Computed values

At the PBE level, the CoNiSi (100) surface (#31) (3.7 Å thick) shows a density of states within about 0.2 eV of the Fermi level of 1.446 states/eV per atom. At the RPBE level, the (0001) surface of Ag3As (P63/mmc) (7.2 Å film) shows a density of states within about 0.2 eV of the Fermi level of 0.386 states/eV per atom. According to PBE, the C49 Si<sub>2</sub>Ti (001) surface (#63) (7.1 Å thick) has a density of states within about 0.2 eV of the Fermi level of 0.456 states/eV per atom. According to PBEsol, the C<sub>2</sub>NbTa (11-20) surface (#187) (4.5 Å thick) has a density of states within about 0.2 eV of the Fermi level of 0.609 states/eV per atom. At the PBEsol level, the Co<sub>3</sub>Fe (001) surface (#15) (4.0 Å thick) shows a density of states within about 0.2 eV of the Fermi level of 1.307 states/eV per atom, a spin polarisation near the Fermi level of -77.24 % and a largest spin moment on one atom of 2.684 μB. According to LDA (VWN), a slab cut parallel to the (111) plane of Ga<sub>3</sub>Lu (thickness ≈ 10 Å, In substituted for the outermost Ga) (remark: doubtful) has a density of states within about 0.2 eV of the Fermi level of 0.479 states/eV per atom. At the PBEsol level, the MoW (100) surface (#12) (8.9 Å thick) shows a density of states within about 0.2 eV of the Fermi level of 0.801 states/eV per atom. At the LDA level, the (100) surface of Ti3CN2 (C2/m) (4.5 Å film) shows a density of states within about 0.2 eV of the Fermi level of 0.486 states/eV per atom. At the PBE level, N<sub>2</sub>TiZr (#166) shows a density of states within about 0.2 eV of the Fermi level of 0.373 states/eV per atom. At the PBE level, the (110) surface of B2 CoTi (Pm-3m) (6.3 Å film) shows a density of states within about 0.2 eV of the Fermi level of 0.739 states/eV per atom, a spin polarisation near the Fermi level of 2.75 % and a largest spin moment on one atom of 0.484 μB. According to PBE, WMoN2 (I4mm) has a density of states within about 0.2 eV of the Fermi level of 0.478 states/eV per atom and a mean Fermi velocity of 3.605 10⁵ m/s. According to LDA (VWN), the Li<sub>5</sub>Sn<sub>2</sub> (0001) surface (#166) (19.8 Å thick) has a density of states within about 0.2 eV of the Fermi level of 0.358 states/eV per atom.